Simulation summary

compound, space group, system, theory, remark, E_vac − E_VBM [eV], measured
tetragonal BiOBr, P4/nmm, "sheet, 3 layers", rev-vdW-DF2, -, 7.30, "BiOBr (P4/nmm): ionisation energy 5.94 eV (as-prepared powder, UPS)"
BaScAuTe3, Cmcm, "(110) facet, film 12.5 angstroms in thickness", PBEsol, "doubtful: the cells may differ in a second way, such as a distortion that only some of them made, so their differences needn't come from the stated change", 4.81, -
Ti2TeSe6, -, "vanadium incorporated on the tellurium sublattice in a sheet, sublattice concentration 1/5", HISS, doubtful, 6.27, -
Bi2O2Se, C2/c, "(001) surface, 11.5 Å film", PBEsol, -, 5.90, "Bi2O2Se (I4/mmm): ionisation energy 5.1 eV (n-type, valence band level)"